Calculated properties

According to r²SCAN+rVV10 on rescaled PBEsol geometries, the step along [010] on the (100) surface of Pt (Fm-3m) (non-reconstructed (501) vicinal slab, 1 ML step height, 9.8 Å terrace width) (remark: such dipoles came out smaller than the few measured ones) has a step-induced dipole moment μ per edge repeat (μ > 0 lowers the work function) of 0.198 D.